Relaxed structures from a DFT study of the gas-phase protolysis Cu(dmap)2 + HCOOH → Cu(HCOO)(dmap) + Hdmap; Hdmap: 1-dimethylamino-2-propanol, dmap: 1-dimethylamino-2-propoxide

They can include metastable forms and fragments. Learned potentials proposed many of the starting structures.

A free molecule (6 C, 1 Cu, 13 H, 1 N and 3 O atoms, doublet), relaxed in ωB97X-D3(BJ):
24
pbc="F F F"
Cu 0.074 -0.608 1.381
C -2.753 -0.573 -1.484
H -3.722 -0.576 -0.964
H -2.494 -1.616 -1.728
H -2.861 -0.001 -2.421
C -1.687 0.032 -0.574
H -1.983 1.085 -0.367
O -1.584 -0.696 0.614
C -0.32 0.046 -1.268
H -0.114 -0.968 -1.644
H -0.268 0.752 -2.118
N 0.729 0.361 -0.269
C 0.76 1.793 0.068
H -0.231 2.118 0.41
H 1.488 1.956 0.876
H 1.052 2.395 -0.811
C 2.06 -0.09 -0.699
H 2.784 0.1 0.105
H 2.034 -1.169 -0.9
H 2.376 0.44 -1.616
O -0.038 -1.492 3.276
C 1.177 -1.207 3.385
H 1.733 -1.466 4.308
O 1.789 -0.617 2.438

The products' complex (11 C, 1 Cu, 26 H, 2 N and 4 O atoms, doublet), relaxed in ωB97X-D3(BJ):
44
pbc="F F F"
Cu 0.685 -0.453 -0.024
C -2.587 1.811 1.635
H -2.549 2.692 2.297
H -3.512 1.254 1.845
H -2.621 2.159 0.591
C -1.374 0.913 1.84
H -1.388 0.525 2.875
O -1.451 -0.189 0.94
C -0.083 1.706 1.606
H 0.025 2.474 2.397
H -0.146 2.206 0.629
N 1.125 0.858 1.56
C 1.387 0.218 2.856
H 2.286 -0.407 2.775
H 0.55 -0.428 3.145
H 1.544 0.982 3.639
C 2.289 1.673 1.173
H 2.472 2.469 1.918
H 3.177 1.028 1.119
H 2.103 2.107 0.183
C -0.558 1.992 -2.956
H -1.379 2.197 -2.249
H -0.986 1.834 -3.961
H 0.094 2.878 -2.99
C 0.244 0.78 -2.481
H 1.05 0.603 -3.23
O 0.79 1.004 -1.22
C -0.649 -0.464 -2.437
H -1.578 -0.213 -1.903
H -0.91 -0.834 -3.448
N 0.011 -1.528 -1.654
C 1.191 -2.076 -2.335
H 1.911 -1.273 -2.536
H 0.909 -2.558 -3.29
H 1.666 -2.818 -1.679
C -0.938 -2.6 -1.334
H -1.771 -2.19 -0.748
H -1.333 -3.061 -2.258
H -0.434 -3.372 -0.739
O 1.23 -2.096 0.934
C 0.49 -2.72 1.76
H 0.943 -3.648 2.179
O -0.651 -2.405 2.136
H -1.275 -1.03 1.441

The reactants' complex (11 C, 1 Cu, 26 H, 2 N and 4 O atoms, doublet), relaxed in ωB97X-D3(BJ):
44
pbc="F F F"
Cu 0.279 0.113 0.288
C -0.123 0.959 -3.694
H 0.59 1.298 -4.464
H -0.732 1.818 -3.369
H -0.795 0.216 -4.147
C 0.599 0.347 -2.498
H 1.184 -0.523 -2.864
O -0.323 -0.078 -1.519
C 1.563 1.352 -1.867
H 1.025 2.3 -1.708
H 2.431 1.555 -2.523
N 2.003 0.877 -0.544
C 2.936 -0.255 -0.631
H 3.159 -0.6 0.388
H 2.475 -1.081 -1.189
H 3.873 0.042 -1.137
C 2.59 1.956 0.259
H 1.87 2.781 0.344
H 2.794 1.573 1.266
H 3.518 2.334 -0.209
C 0.468 0.482 4.319
H 0.384 1.572 4.182
H 1.502 0.256 4.621
H -0.208 0.173 5.134
C 0.145 -0.237 3.011
H 0.228 -1.331 3.203
O 1.023 0.154 1.998
C -1.289 0.064 2.566
H -1.426 1.157 2.56
H -2.05 -0.378 3.237
N -1.49 -0.408 1.179
C -1.624 -1.873 1.123
H -0.723 -2.348 1.532
H -2.503 -2.205 1.705
H -1.755 -2.183 0.08
C -2.659 0.231 0.554
H -3.575 0.013 1.134
H -2.505 1.319 0.523
H -2.782 -0.148 -0.468
O -3.244 -1.838 -2.069
C -2.355 -2.486 -2.583
H -2.562 -3.402 -3.179
O -1.066 -2.24 -2.516
H -0.851 -1.324 -2.027
